DFT (PBEsol) predicts that a nitrogen atom occupying an oxygen lattice site (NO) (site 2 of 4) in CaTiGe₂O₇ in C2 (substituted fraction x = 1/21) has a net μ_spin per cell of 1 μB and a maximum atom-resolved spin moment of 0.606 μB.

GAM predicts that S substituting for Cl in Ba4As2ClI in P2/m (1 in 4) has a net μ_spin per cell of 0.999 μB and a maximum atom-resolved spin moment of 0.181 μB.

PBEsol+SOC gives a gold atom occupying a titanium lattice site (AuTi) in LiNbO3-type MgTiO₃ (substituted fraction x = 1/8) a net μ_spin per cell of 0.981 μB, a maximum atom-resolved spin moment of 0.348 μB and a largest orbital moment magnitude on any atom of 0.103 μB.

r2SCAN meta-GGA predicts that a zinc atom occupying a gallium lattice site (ZnGa) in Na₃GaI₄ in I4/mmm (substituted fraction x = 1/4) (remark: doubtful: the moment doesn't fit the electron count, so bands are partly filled on this k-mesh) has a net μ_spin per cell of 0.778 μB and a maximum atom-resolved spin moment of 0.387 μB.

r2SCAN+D4 gives a neutral tellurium-on-silver antisite defect (TeAg) in Cs₅AgO₂Te in P4/mmm (36-atom supercell) a net μ_spin per cell of 1 μB and a maximum atom-resolved spin moment of 0.250 μB.

WC predicts that a barium atom occupying a potassium lattice site (BaK) (10-fold site) in K₃PdH₅ in P4/mbm (substituted fraction x = 1/12) has a net μ_spin per cell of 0.998 μB and a maximum atom-resolved spin moment of 0.034 μB.

HSE06 hybrid DFT gives a bismuth atom occupying a titanium lattice site (BiTi) in Sr₃Ti₂RhO₉ in P3̄m1 (substituted fraction x = 1/6) a net μ_spin per cell of 2 μB and a maximum atom-resolved spin moment of 0.433 μB.

DFT-LDA predicts that Pb substituting for Mo (site 1 of 2) in β-MgMoO4 in C2/m (1 in 4) has a net μ_spin per cell of 2 μB and a maximum atom-resolved spin moment of 0.461 μB.